DFT results

We ran r²SCAN on Ni5Al6Si4 (nickel aluminum silicide) (space group I4/mmm, #139) and found that its volume is 14.0 Å³ per atom.
When Lu2Rh3Ge (lutetium rhodium germanide) (space group R-3m, #166) is calculated with r²SCAN, the density is 11.88 g/cm³, the energy above competing phases is -2 meV/atom, the cohesive energy is 5.76 eV/atom and the states at Fermi level is 0.56 per eV per atom.
When PbNbSe2 (lead niobium selenide) (space group P-6m2, #187) is calculated with r²SCAN, the formation energy is -0.84 eV per atom.
When TiFeAs (titanium iron arsenide) (space group Pnma, #62) is calculated with r²SCAN, the spin polarisation of a current along its best direction is 5 %, the largest altermagnetic splitting is 0.45 eV, the mean altermagnetic splitting is 0.082 eV and the lead of the best altermagnetic order over the best other is 15.6 meV per magnetic atom.
When CoOsIr intermetallic (space group Ama2, #40) is calculated with r²SCAN, the shear modulus is 164 GPa and the Young's modulus is 421 GPa.
When TlMoCl3 (space group P21/m) is calculated with r²SCAN+U+rVV10, the largest atomic moment is 2.71 μB, the magnetisation is 0.00 T and the lead of parallel spins over the best other order is -199 meV per magnetic atom.
When PbI2 (space group Pa-3) is calculated with GGA-PBE, the formation energy is -0.61 eV per atom. Experimentally, PbI2 (P-3m1) has a formation enthalpy of -175.48 kJ/mol (298 K).
We ran r²SCAN+D4 on silver sulfide (space group C2/c, #15) and found that its computed band gap is 0.00 eV. In the lab, Ag2S (P21/c) shows a band gap of 1.1 eV (approximate value).